crystal	symmetry	case	theory	remark	result
TiTaN2	I41/amd	Mg(i) diffusion, ordered alloy	r²SCAN	not checked against measurements; a lower, disordered structure isn't counted	diffusion barrier along [010] 1.39 eV; 3D migration barrier 1.55 eV; solution energy at the highest saddle point, relative to bulk Mg 8.80 eV; energy cost of the true interstitial over the most stable form, where it replaces a host atom on its site 0.69 eV; activation energy for migration as a true interstitial, with no stop on a host atom's site 0.86 eV
diffusion of the pair of substitutional Si and a vacancy on Cu sites in bulk θ-CuAl2	-	-	r²SCAN	not checked against measurements; a path might leave an antisite behind	E_m 1.06 eV
Ta4N3	I4/mmm	Ga(i) diffusion, defect rock salt, vacancies ordered	PBEsol on r2SCAN geometries	not checked against measurements; a lower path may be missing	barrier to migration parallel to the (001) plane 4.49 eV; upper bound on the migration barrier for three-dimensional diffusion 5.26 eV; solution energy at the highest saddle point, relative to bulk Ga 8.85 eV
Ta4N5	I4/m	Cd(i) diffusion	optB86b-vdW on r2SCAN geometries	not checked against measurements; a lower path may be missing	diffusion barrier along [001] 4.10 eV; upper bound on the migration barrier for three-dimensional diffusion 5.17 eV; solution energy at the highest saddle point, relative to bulk Cd 8.41 eV
NbSi2 (niobium disilicide)	P6222	vacancy-mediated Sc diffusion, Nb-site substitutional–vacancy pair, vacancy also on the Nb site	PBEsol on r2SCAN geometries	not checked against measurements; an upper bound; activation energies built on it missed their lab check	diffusion barrier along [001] 5.04 eV; upper bound on the migration barrier for three-dimensional diffusion 5.04 eV; highest transition-state energy among the impurity hops, referenced to the ground-state impurity–vacancy complex 5.04 eV
diffusion of the pair of substitutional Zn and a vacancy on Ru sites along the Σ5 (310)[001] symmetric tilt grain boundary in CsCl-type RuAl	-	-	r²SCAN	not checked against measurements	diffusion barrier along [001] 1.80 eV
Ru2Al3	I4/mmm	Ti migration by the vacancy mechanism, on Al's site, paired with a vacancy of Al	RPBE on r2SCAN geometries	not checked against measurements; a lower, disordered structure isn't counted; an upper bound; activation energies built on it missed their lab check	barrier to migration parallel to the (001) plane 0.84 eV; upper bound on the migration barrier for three-dimensional diffusion 3.26 eV; highest transition-state energy among the impurity hops, referenced to the ground-state impurity–vacancy complex 0.84 eV
V2AlC (vanadium aluminum carbide)	P63/mmc	Pt(i) diffusion	optB86b-vdW on r2SCAN geometries	not checked against measurements	barrier to migration parallel to the (001) plane 0.28 eV; upper bound on the migration barrier for three-dimensional diffusion 9.59 eV; solution energy at the highest saddle point, relative to bulk Pt 1.92 eV